DFT-HSE06 predicts that a neutral Se_{Hf} center in HfPtSe2Te2 (P-3m1, No. 164) (24-atom simulation cell, with respect to the elemental phases) (remark: doubtful: it includes the strain energy of another functional's geometry) has a defect formation enthalpy ΔHf of 4.34 eV. r2SCAN+D4 gives a neutral V_{S} center (6-fold site) in Bi2Sb2S3 (R-3m, No. 166) (28-atom simulation cell, with respect to the elemental phases) a defect formation enthalpy ΔHf of 2.43 eV. PET-OMat-S (machine-learned potential) predicts that a neutral Nb_{Zr} center in ordered Hf0.5Zr0.5NbN2 (P3m1, No. 156) (32-atom simulation cell, with respect to the elemental phases) has a defect formation enthalpy ΔHf of 1.33 eV. DFT-HSE06 predicts that a neutral V_{Ge} center (next to 5 Ge, 3 Mo and 2 W) in ordered W0.5Mo0.5Ge2 (Cmmm, No. 65) (36-atom simulation cell, with respect to the elemental phases) (remark: doubtful: it includes the strain energy of another functional's geometry) has a defect formation enthalpy ΔHf of 2.20 eV.